TaCrInO6 (P4_2nm) was studied in r2SCAN+U, where its electron DOS effective mass equals 2.7 m_0, its NC (300 K) equals 1.1e+20 per cm³, its energy separation to the next conduction band of the same spin equals 0.00 eV, its energy separation to the opposite-spin conduction band minimum equals 1.77 eV, its hole effective mass equals 2.8 m_0 and its density of states effective mass of holes equals 2.7 m_0.
Within r2SCAN+rVV10, BeTe (R-3m) is found to have an electron DOS effective mass of 1.3 m_0, a NC (300 K) of 3.8e+19 per cm³, an energy of the next conduction band above the lowest one of 0.36 eV, a hole effective mass of 0.51 m_0, a density of states effective mass of holes of 1.5 m_0 and an effective valence band density of states (300 K) of 4.6e+19 per cm³.
BiEu2CaNa3Sb2 (Amm2) was studied in r2SCAN+rVV10, where its electron DOS effective mass equals 0.52 m_0, its NC (300 K) equals 9.4e+18 per cm³, its energy separation to the next conduction band of the same spin equals 0.45 eV, its hole effective mass equals 2.2 m_0, its density of states effective mass of holes equals 2.9 m_0 and its effective valence band density of states (300 K) equals 1.2e+20 per cm³.
MoCsHP2O9 (P2_1/c) was studied in r2SCAN, where its electron DOS effective mass equals 10 m_0, its NC (300 K) equals 8.1e+20 per cm³, its energy of the next conduction band above the lowest one equals 0.00 eV, its hole effective mass equals 7.3 m_0, its density of states effective mass of holes equals 6.9 m_0 and its effective valence band density of states (300 K) equals 4.5e+20 per cm³.
C16H16N4O (P-1) was studied in r2SCAN+rVV10, where its electron DOS effective mass equals 4.7 m_0, its NC (300 K) equals 2.6e+20 per cm³, its energy of the next conduction band above the lowest one equals 0.08 eV, its hole effective mass equals 9.1 m_0, its density of states effective mass of holes equals 9.1 m_0 and its effective valence band density of states (300 K) equals 6.9e+20 per cm³.
RhSbP (P21/c) was studied in r2SCAN, where its electron DOS effective mass equals 2.0 m_0, its NC (300 K) equals 7.2e+19 per cm³, its energy of the next conduction band above the lowest one equals 0.00 eV, its hole effective mass equals 0.33 m_0, its density of states effective mass of holes equals 0.98 m_0 and its effective valence band density of states (300 K) equals 2.4e+19 per cm³.
MgSr2S3 (P-3m1) was studied in r2SCAN, where its electron DOS effective mass equals 1.1 m_0, its NC (300 K) equals 2.8e+19 per cm³, its energy of the next conduction band above the lowest one equals 1.57 eV, its hole effective mass equals 0.77 m_0, its density of states effective mass of holes equals 0.77 m_0 and its effective valence band density of states (300 K) equals 1.7e+19 per cm³.
Within r2SCAN, Be2KAsH2 (Cmcm) is found to have an electron DOS effective mass of 0.77 m_0, a NC (300 K) of 1.7e+19 per cm³, an energy of the next conduction band above the lowest one of 0.59 eV, a hole effective mass of 0.94 m_0, a density of states effective mass of holes of 1.1 m_0 and an effective valence band density of states (300 K) of 2.8e+19 per cm³.